Simulation summary

Task: estimate the harmonic transition-state theory on rev-vdW-DF2 result for the reaction CH3OH* → CH2OH* + H* on Rh(111) precovered with 1.9 (Cp) per nm² (1.57 nm² cell) (remark: this method missed its lab check on clean surfaces' barriers).
Answer: 200 °C forward rate constant, log10(k/s⁻¹) 6.3, 300 °C forward rate constant, log10(k/s⁻¹) 7.3, 400 °C forward rate constant, log10(k/s⁻¹) 8.0 and log10 of the backward rate constant in site⁻¹ s⁻¹ at 300 °C and unit coverages 7.2

Q: What does r2SCAN-D4//ωB97X-D3(BJ) give for the gas-phase abstraction RuOF4 + GeH3 → RuOF3 + GeH3F (remark: the same calculation in ωB97M-V missed its lab check on transition metals' reaction enthalpies)?
A: The ΔH of reaction at 298 K is -193.7 kJ/mol.

Task: estimate the DFT (PBEsol) result for Br solute at the Σ5(210)[001] STGB in bcc Mo (one solute atom per 0.89 nm²) (remark: only its sign in r2SCAN was checked against measurements).
Answer: effect of solute on work of separation, per solute atom, Rice-Wang (positive = cohesion-enhancing, negative = embrittling), ground-state solute site on either fracture surface -4.40 eV

Q: What does DD-PBE0 on HSE06 geometries give for the Cu–Zr complex (Cu_i–Zr_Si) in alpha-quartz SiO2 (charge 0, spin 1/2, about C1 symmetry, nucleus: Zr with 4 O at 1.93 to 2.00 Å and 1 Cu at 2.61 Å, part of the defect, 2.61 Å from the atom with the most spin) (remark: hardly checked against measurements for such a metal; this charge is never the stable one; the isotropic part is numerically unsure by about 3 MHz; the isotropic part lacks core polarization)?
A: The ⁹¹Zr isotropic hyperfine coupling constant is -172 MHz.